Calculated properties

Q: What does DFT (PBE) give for the (11-20) surface of MnZnSe2 [P3m1] (8.1 Å film)?
A: The E_vac − E_CBM is 4.46 eV.